DFT results

Crystal	Space group	Theory	Remark	Energy of mixing from SrSe2 and SrTe2 in the C2/c structure [meV/atom]
ordered SrTe₁.₅Se₀.₅	P1	r²SCAN	-	22.86
ordered SrTe₀.₇₅Se₁.₂₅	P1	MACE-MPA-0 (machine-learned potential)	doubtful	18.65
SrTeSe	Cc	HSEsol	doubtful: it includes the strain energy of another functional's geometry	21.07